Q: What does r2SCAN on r2SCAN+rVV10 geometries give for a freestanding Hf0.5Zr0.5O2 membrane with (100) faces and 6 cation layers, derived from the antipolar orthorhombic Pbca polymorph (indices for lattice parameters 10.0, 5.2 and 5.1 Å, cation planes alternately Hf and Zr, ε_biaxial = +3%, pristine surfaces) (remark: not checked against measurements)?
A: The surface energy (mean of both faces, relative to the equally strained crystal) is 1.79 J/m², the energy with respect to strain-free monoclinic bulk (P21/c) is 631.0 meV per cation, the energy of the corresponding bulk at the same strain with respect to unstrained monoclinic (P21/c) bulk is 107.8 meV per cation and the abs. face-to-face vacuum-level offset is 0.00 eV.

Q: What does LDA on r2SCAN+rVV10 geometries give for a free-standing (011) film of 8 cation layers cut from polar orthorhombic (Pca21) ZrO2 (polar axis c, 1×2 cell, with 1 × (O²⁻ added on the positive face and O²⁻ taken off on the negative face) per 76 Å² cell) (remark: not checked against measurements)?
A: The surface energy (mean of both faces) is 1.69 J/m², the ΔE vs. bulk monoclinic (P21/c) is 537.9 meV per cation, the polymorph energy of the bulk from which the slab was cut, measured from the monoclinic (P21/c) bulk is 40.1 meV per cation and the ΔE_vac (P+ surface minus P− surface) is -0.22 eV.

Q: What does HSE06 on r2SCAN+rVV10 geometries give for a freestanding HfO2 membrane with (101) faces and 8 cation layers, derived from the polar oIII polymorph (Pca2_1) (polar axis ∥ c, biaxial strain ε = +3%, 1 × (OH⁻ on the +P face, H⁺ on the −P face) added per 39 Å² surface cell) (remark: not checked against measurements)?
A: The surface energy (mean of both faces, relative to the equally strained crystal and free H2O at 0 K) is 1.20 J/m², the energy relative to the bulk monoclinic (P21/c) phase without strain and free H2O at 0 K is 494.5 meV per cation, the energy of the corresponding bulk at the same strain with respect to unstrained monoclinic (P21/c) bulk is 134.2 meV per cation and the E(products) − E(reactants) per pair of charges put on the faces when the bare slab takes up H2O is -2.451 eV.

Task: estimate the LDA on r2SCAN+rVV10 geometries result for a free-standing (001) nanosheet of β-Ga2O3 (C2/m) containing 6 layers of cations (clean surfaces, biaxial strain ε = +2%, indices of the 12.2 × 3.0 × 5.8 Å bulk cell) (remark: not checked against measurements).
Answer: surface energy (mean of both faces, relative to the equally strained crystal) 1.54 J/m², energy relative to the bulk β (C2/m) phase without strain 349.8 meV per cation, energy of the equally strained crystal that it was cut from relative to the bulk β (C2/m) phase without strain 39.4 meV per cation and abs. face-to-face vacuum-level offset 0.01 eV

Q: What does LDA on r2SCAN+rVV10 geometries give for a theta-Al2O3 (100) slab model (space group C2/m, 6 cation layers, no substrate) (indexed on a 11.8 × 2.9 × 5.6 Å cell, 2×1 cell, with 2 × (O replaced by 2 F) on each face per 33 Å² cell) (remark: not checked against measurements)?
A: The surface energy (mean of both faces, relative to the crystal and free HF and H2O at 0 K) is -0.05 J/m², the energy relative to the bulk α (corundum, R-3c) phase and free HF and H2O at 0 K is 118.6 meV per cation, the energy of the crystal that it was cut from relative to the bulk α (corundum, R-3c) phase is 127.8 meV per cation, the reaction energy ΔEr of the pristine film with HF, releasing H2O, per O replaced by 2 F (negative if favourable) is -0.984 eV and the abs. face-to-face vacuum-level offset is 0.00 eV.

Q: What does LDA on r2SCAN+rVV10 geometries give for a freestanding rutile-type TiO2 (P42/mnm) nanosheet with (101) faces and a thickness of 6 cation layers (double-sided adsorption, 2 HCl per side per (2×1) cell of 50 Å²) (remark: not checked against measurements)?
A: The surface energy (mean of both faces, relative to the crystal and free HCl at 0 K) is 0.17 J/m² and the mean HCl uptake energy per molecule, relative to the adsorbate-free film (negative if downhill) is -1.866 eV.

Task: estimate the r2SCAN+rVV10 result for a freestanding rutile-type SnO2 (P42/mnm) nanosheet with (001) faces and a thickness of 16 cation layers (zero adsorbate coverage) (remark: not checked against measurements).
Answer: surface energy (mean of both faces) 2.35 J/m², energy relative to bulk rutile (P42/mnm) 413.2 meV per cation and abs. face-to-face vacuum-level offset 0.00 eV

Task: estimate the r2SCAN+rVV10 on rescaled PBEsol geometries result for the (12 5 5) surface of Mo [Im-3m] (unreconstructed, vicinal to (211)) (remark: not checked against measurements).
Answer: surface energy 3.60 J/m²

Q: What does PBEsol on r2SCAN+rVV10 geometries give for an isolated GaN(10-10) slab of 6 cation planes built from the P6_3mc wurtzite phase (double-sided adsorption, 2 HF per side per (2×1) cell of 33 Å²) (remark: not checked against measurements)?
A: The surface energy (mean of both faces, relative to the crystal and free HF at 0 K) is -0.70 J/m², the E_rel (refs. bulk P63mc WZ and free HF, 0 K) is -120.6 meV per cation and the mean HF uptake energy per molecule, relative to the adsorbate-free film (negative if downhill) is -2.550 eV.

Task: estimate the optB88-vdW//rev-vdW-DF2 result for the (102) face of WSi2 [I4/mmm] (outer planes as cut: W/Si/Si/W at depths of 0.0/0.4/0.8/1.2 Å, axes: 3.2 × 3.2 × 7.9 Å) (remark: not checked against measurements).
Answer: surface energy (at mid-range chemical potentials) 3.05 J/m²

Q: What does RPBE//rev-vdW-DF2 give for the (101) face of RhSi [Pnma] (outer planes as cut: Si/Si/Si/Si at depths of 0.0/0.5/1.6/2.0 Å, axes: 5.6 × 3.1 × 6.4 Å) (remark: not checked against measurements; the surface reconstructs far from this termination)?
A: The surface energy (at mid-range chemical potentials) is 2.33 J/m².

Task: estimate the RPBE//rev-vdW-DF2 result for the (100) face of PtSi [Pnma] (outer planes as cut: Pt/Pt/Si/Si at depths of 0.0/0.1/1.0/1.9 Å, axes: 5.7 × 3.6 × 6.0 Å) (remark: not checked against measurements).
Answer: surface energy (at mid-range chemical potentials) 1.45 J/m²

Q: What does DFT-PBEsol give for the (223) face of CoSi2 (structure: fluorite (C1), reconstruction: none, vicinal to: (111), terrace termination: full Si-Co-Si layer, edge termination: third lowest in PBEsol energy at mid-range μ, least coordinated atom: Co (CN 4), Si deficiency relative to bulk and terraces: 1 per period) (remark: not checked against measurements)?
A: The surface energy (chemical potentials midway between the pure elements' limits) is 2.14 J/m².

Q: What does RPBE//rev-vdW-DF2 give for the (112) face of ZrAl3 [I4/mmm] (outer planes as cut: Al2/AlZr/Al2/AlZr at depths of 0.0/0.7/1.3/2.0 Å, axes: 4.0 × 4.0 × 17.3 Å) (remark: not checked against measurements)?
A: The surface energy (at mid-range chemical potentials) is 1.33 J/m².

Q: What does PBEsol on r2SCAN+rVV10 geometries give for a free-standing (110) film of 8 cation layers cut from cubic (fluorite, Fm-3m) CeO2 (with 4 HF taken up on each face per 42 Å² cell) (remark: not checked against measurements)?
A: The surface energy (mean of both faces, relative to the crystal and free HF at 0 K) is -0.92 J/m², the energy relative to the bulk cubic (fluorite, Fm-3m) phase and free HF at 0 K is -297.2 meV per cation and the mean HF uptake energy per molecule, relative to the adsorbate-free film (negative if downhill) is -1.344 eV.

Q: What does optB88-vdW//rev-vdW-DF2 give for the (001) face of CuAl [C2/m] (outer planes as cut: Cu/Cu/Al/Al at depths of 0.0/0.1/1.3/1.5 Å, axes: 12.1 × 4.1 × 6.9 Å) (remark: not checked against measurements)?
A: The surface energy (at mid-range chemical potentials) is 1.60 J/m².